DFT results

formula, symmetry, system, theory, remark, result
HCOOH* → COOH* + H* on Ru(0001) at a precoverage of 1.3 COD per nm², -, "1.59 nm² cell, cod: 1,5-cyclooctadiene", optB88-vdW//rev-vdW-DF2, the same calculation in rev-vdW-DF2 missed its lab check on clean surfaces' barriers; the clean surface's cell may differ in width, "coverage-induced shift of the transition-state energy from its clean-surface value, both relative to the gas phase 0.16 eV"
reconstructed F-terminated amorphous Al2O3, -, "recoil ejection of O from the surface, kick along the outward normal to the O atom, which has 2 O-Al bonds to the surface and lies 2.28 Å below the highest atom, 1.11 nm² cell at 0 K", DFT-r2SCAN, a learned potential made the glass, ⟨d(O-Al)⟩ to the surface before the kick 1.71 Å; net Bader charge of the kicked oxygen atom prior to recoil -1.61 e; mean Bader charge on the bonded Al neighbors before the kick 2.49 e
"Co(CO)3(NO)* → Co(CO)3* + NO* on the (110) face of CoAl, Al/Co-terminated, with 4.4 CH3 nm⁻² preadsorbed", -, 0.91 nm² cell, rev-vdW-DF2, "the barrier may be too high, as the path starts above the reactants' lowest state; the saddle has no imaginary mode on a rigid slab; the layer rearranges into a higher form than its reference, and a lower one may exist", "Co–N distance in the transition state, breaking bond 2.71 Å; net Bader charge of the adsorbate at the transition state -2.31 e; zero-point vibrational energy correction to the forward reaction barrier -0.04 eV"
monoclinic Ga2O3, -, "Re on the Ga site, on the Ga site with 4 O neighbours at a mean 1.84 Å, net spin 0 μB at charge +4 and 1 μB at charge +3, in a metastable form at charge +3", DD-r²SCAN, -, ΔQ (+4/+3) 9.41 amu^½ Å; largest atomic displacement between the +4 and +3 charge states 0.63 Å
a-InZnO (In:Zn = 1:1), -, "O atom (bonded to 3 In and 1 Zn; 3.05 Å from the defect) at an O vacancy holding one H (charge +1; as H on metal; the missing O was bonded to 3 In; nearest metals In at 1.9 Å, In at 2.3 Å, In at 2.6 Å, Zn at 3.3 Å and Zn at 3.3 Å)", HSE06 on r²SCAN geometries, such values missed their lab check; a learned potential made the glass; includes a lasting rearrangement of the glass, nuclear quadrupole coupling constant C_Q of ¹⁷O -2.60 MHz
bixbyite In2O3, Ia-3, "Rh on In's site, charge +1, spin 1/2, on the In site with 6 O at a mean 2.18 Å, about Ci symmetry, nucleus: In with 6 O at 2.11 to 2.29 Å, 3.34 Å from the atom with the most spin, mean of 2 alike", DD-PBE0 on HSE06 geometries, "the sign means little, as η is near 1", indium-115 quadrupole coupling constant eQV_zz/h -153 MHz
Al3Ni2, "P-3m1, no. 164", "freestanding 1.4-nm-thick (11-20)-oriented thin film, 7 atomic layers", PBEsol on rescaled r²SCAN geometries, -, "g(EF), electronic density of states per atom at the Fermi level 0.402 states/(eV atom)"
monoclinic HfO2, -, "Zr-Ta pair (Zr_Hf–Ta_Hf), charge 0, spin 1/2, about C1 symmetry, nucleus: Hf with 7 O at 2.04 to 2.26 Å, 3.29 Å from the atom with the most spin", PBEsol on HSE06 geometries, hardly checked against measurements for such a metal; the isotropic part lacks core polarization, Hf-177 isotropic HFCC 6.25 MHz; ¹⁷⁷Hf dipolar HFC A_dip (A∥ = A_iso + 2A_dip) 0.26 MHz
reaction Sc(Me-amd)Cp2* + H* → Sc(Me-amd)(Cp)* + CpH* on Sc/Si-terminated ScSi(010) (axes c < a < b), -, "Me-amd: N,N'-dimethylacetamidinate", harmonic transition-state theory on optB88-vdW//rev-vdW-DF2, "the same calculation in rev-vdW-DF2 missed its lab check on barriers; the path may rise further; only an estimate, as no saddle converged", "log10 of the reverse rate constant in s⁻¹ at 300 °C, per site at unit coverages -4.2"
SiO2/Si0.5Ge0.5(001) strained to Si, -, "Si dangling bond (backed by two Si and one Ge, a centre of the Pb family) near the interface, 0.9 Å into the Si0.5Ge0.5 from interface 1, total charge 0, reaction: Si• + H2 → Si-H + H", DFT-r2SCAN, one path at one site in one model; the same calculation in HSE06 missed its lab check, ΔE_rxn (separated reactants → separated products) 1.25 eV
second transition state in the aqueous cleavage of the Ge-N bond of GeF3-NH2 (a cluster model of the oxidised surface of a nitride of Ge) by HF with H3O⁺, -, "3 further explicit waters, etchant at 1 mol/L, its parts already together, associative path; at this point: H transfer", ωB97M-V/SMD//B3LYP-D4, -, Ge–N(leaving group) Wiberg bond index 0.73; IAO atomic charge at the Ge centre 1.90 e; IAO atomic charge on the departing N atom -0.87 e
a Ga dangling bond (backed by three N) near the interface of SiO2 on the polar faces of GaN, -, "0.7 Å into the GaN from interface 1, the Ga face, (0001), of GaN against SiO2, total charge 0, reaction: Ga• + H2 → Ga-H + H", r²SCAN+rVV10, one path at one site in one model; not checked against measurements, ΔE_rxn (separated reactants → separated products) 1.30 eV